Computed values

## In$_2$O [P$\bar{3}$m1, trigonal]
SCAN+rVV10 results
mean atomic volume: 19.9 Å³ per atom

## ZrCo2Ge3 [I4/mmm]
PET-OMat-S (machine-learned potential) results
Hill shear modulus: 63.89 GPa
E$_{VRH}$: 165.3 GPa
elastic tensor component C$_{11}$: 202.2 GPa
elastic tensor component C$_{12}$: 78.09 GPa
elastic tensor component C$_{13}$: 99.21 GPa
elastic tensor component C$_{33}$: 255.8 GPa

## Ba$_2$SrWSe$_6$ [C2/m, monoclinic]
DFT-HSE06 results
formation energy from the elements: -1.30 eV per atom

## Ni$_3$ZnAl$_2$ [P4/mmm, tetragonal]
DFT (LDA) results
density of states N(E) averaged over approximately E$_F$ ± 0.2 eV: 0.452 states/eV per atom